Simulation summary

r²SCAN gives Ti3HgN2(10-10) [P63/mmc] a r2SCAN E_ads(H2O, molecular) of -0.91 eV.